Simulation summary

tetragonal intermetallic Ca5MgGa2 [I4/mcm] | r2SCAN | principal component of the electric field gradient at the magnesium site -0.44 ×10²¹ V/m² | asymmetry parameter η of the Mg EFG tensor 0.00 | abs(C_Q) for Mg 2.12 MHz | highest NQR transition frequency for Mg 0.635 MHz | principal component of the electric field gradient at the gallium site -4.20 ×10²¹ V/m² | asymmetry parameter η of the Ga EFG tensor 0.67
SrMg6Zn2 [P4/mmm] | r2SCAN | principal component of the electric field gradient at the strontium site 2.01 ×10²¹ V/m² | asymmetry parameter η of the Sr EFG tensor 0.00 | abs(C_Q) for Sr 14.9 MHz | highest NQR transition frequency for Sr 2.48 MHz | principal component of the electric field gradient at the zinc site -1.13 ×10²¹ V/m² | asymmetry parameter η of the Zn EFG tensor 0.00
monoclinic magnesium nickel silicide (MgNiSi2) [P21/m] | r2SCAN | principal component of the electric field gradient at the magnesium site 1.13 ×10²¹ V/m² | asymmetry parameter η of the Mg EFG tensor 0.07 | abs(C_Q) for Mg 5.42 MHz | highest NQR transition frequency for Mg 1.62 MHz | principal component of the electric field gradient at the nickel site -3.91 ×10²¹ V/m² | asymmetry parameter η of the Ni EFG tensor 0.26
rhombohedral intermetallic La3Cu2Zn7 [R-3m] | r2SCAN | principal component of the electric field gradient at the copper site -1.93 ×10²¹ V/m² | asymmetry parameter η of the Cu EFG tensor 0.00 | abs(C_Q) for Cu 10.3 MHz | highest NQR transition frequency for Cu 5.14 MHz